| compound | theory | modulus of rigidity [GPa] | E [GPa] | Poisson ratio (ν) | D$_{calc}$ [g cm⁻³] | K [GPa] | universal elastic anisotropy index |
|---|---|---|---|---|---|---|---|
| A-site-ordered perovskite Co$_{4}$Cu$_{3}$O$_{12}$Y | r2SCAN+U | 137 | 348 | 0.27 | 6.59 | 249 | 0.10 |